- CoRhF6 (R-3): LDA mean density of states in a window of roughly ±0.2 eV centred on E$_F$ 0.745 states/eV per atom, spin polarization around the Fermi energy -87.06 %, maximum site-projected spin moment 2.801 Bohr magnetons
- HfCoP (P$\bar{6}$m2): MACE-MPA-0 (machine-learned potential) formation energy from the elements -1.00 eV/atom
- Y$_2$ScN$_2$ (Cm): rMS-RPBEl mean density of states in a window of roughly ±0.4 eV centred on E$_F$ 0.357 states/eV per atom, ΔH$_{mix}$ relative to Sc$_3$N$_2$ (P$\bar{3}$m1) and Y$_3$N$_2$ (P$\bar{3}$m1) 48.28 meV per atom
- SrClBr (R$\bar{3}$m), (11$\bar{2}$0) in-plane biaxial strain of +1%: PBEsol volume per atom 30.3 Å^3/atom
- ordered Ge$_{0.8}$Sn$_{0.2}$S$_{0.2}$Se$_{0.8}$ (R3m), +2.25% uniaxial strain parallel to [1$\bar{1}$00]: PBEsol (remark: without LO-TO splitting) highest-frequency Γ mode without LO–TO splitting 229 cm⁻¹
- LuSc$_3$N$_4$ (P$\bar{6}$m2): WC (remark: doubtful: it includes the strain energy of another functional's geometry) formation energy from the elements -1.88 eV/atom
- ScCuZnAl (F$\bar{4}$3m): HSE06 c$_{44}$ 74.46 GPa, VRH Poisson's ratio 0.273, polycrystalline P-wave velocity 5.598 km s⁻¹, v$_t$ (polycrystal) 3.127 km s⁻¹, θ$_D$ from the mean sound velocity 414.6 K
- MgScTi (P3m1): r2SCAN (remark: without LO-TO splitting) highest-frequency Γ mode without LO–TO splitting 251 cm⁻¹
- Ba$_2$RuInO$_6$ (Fm$\bar{3}$m): HSE06 (remark: not the ground state) maximum site-projected spin moment 1.826 Bohr magnetons, VRH Poisson's ratio 0.268, polycrystalline P-wave velocity 6.205 km s⁻¹, v$_t$ (polycrystal) 3.494 km s⁻¹, θ$_D$ from the mean sound velocity 483.5 K
- Ag$_3$Ga (Pm$\bar{3}$m): WC+SOC mean density of states in a window of roughly ±0.2 eV centred on E$_F$ 0.320 states/eV per atom, mean magnitude of the group velocity on the Fermi surface 11.18 10⁵ m/s
- PtCd$_3$ (P4/mmm): PBEsol (remark: doubtful) mean magnitude of the group velocity on the Fermi surface 8.566 10⁵ m/s
- geikielite (MgTiO3) (R-3): B1WC calculated energy band gap 5.19 eV [expt.: band gap 3.7 eV (298 K)]